* C32H24Cl2Cu2N4O6 (P-1): r²SCAN+rVV10 Cu atomic magnetic moment μ(Cu) 0.68 Bohr magnetons
* TiFe4P2 (P42/mnm): r²SCAN Ti atomic magnetic moment μ(Ti) -0.12 Bohr magnetons, Fe atomic magnetic moment μ(Fe) 2.39 Bohr magnetons, P atomic magnetic moment μ(P) -0.04 Bohr magnetons
* LiTl$_{2}$CeBr$_{6}$ (P2$_{1}$/c): r²SCAN+U Ce atomic magnetic moment μ(Ce) 1.01 Bohr magnetons
* C$_{24}$H$_{32}$N$_{2}$NiO$_{10}$ (P-1): r²SCAN+rVV10 N atomic magnetic moment μ(N) 0.04 Bohr magnetons, Ni atomic magnetic moment μ(Ni) 1.66 Bohr magnetons
* MgHf$_{3}$Fe$_{8}$ (R3m): r²SCAN Mg atomic magnetic moment μ(Mg) -0.18 Bohr magnetons
* BaYPt (P4/nmm): r²SCAN Ba atomic magnetic moment μ(Ba) 0.03 Bohr magnetons
* Tl4AgPu3S8 (R-3m): r²SCAN+rVV10 Ag atomic magnetic moment μ(Ag) -0.06 Bohr magnetons, Pu atomic magnetic moment μ(Pu) 4.32 Bohr magnetons
* Sr$_{5}$Ca$_{2}$ (C2/m): r²SCAN Ca atomic magnetic moment μ(Ca) 0.06 Bohr magnetons
* CuP$_{3}$O$_{9}$ (P2$_{1}$2$_{1}$2$_{1}$): r²SCAN Cu atomic magnetic moment μ(Cu) 1.12 Bohr magnetons
* Ti$_{2}$VZn (P4/mmm): r²SCAN V atomic magnetic moment μ(V) 2.07 Bohr magnetons
* Zr$_{3}$WMn$_{8}$ (P1): r²SCAN W atomic magnetic moment μ(W) 0.06 Bohr magnetons
* K4PtO4 (I4/m): r²SCAN Pt atomic magnetic moment μ(Pt) 0.65 Bohr magnetons, O atomic magnetic moment μ(O) 0.26 Bohr magnetons